Sn2TaS4Se2 [C2/m] / r2SCAN+D3(BJ) / lattice constant a 13.69 Å / lattice constant b 3.592 Å / lattice constant c 8.845 Å / density 5.533 g/cm³ / mean distance to the nearest neighbour 2.534 Å / β of the conventional cell 103.5 °
InZn2Hf3 [P4/mmm] / r2SCAN meta-GGA / bulk modulus 113 GPa
Ag8Mg4CaSr [P4/mmm] / r2SCAN meta-GGA / formation energy -0.23 eV/atom
Sn2AuNiLa [Cmme], arsenic-for-tin substitution (5-fold site), 1 in 12 / r2SCAN meta-GGA / density of states within about 0.4 eV of the Fermi level 0.397 states/eV per atom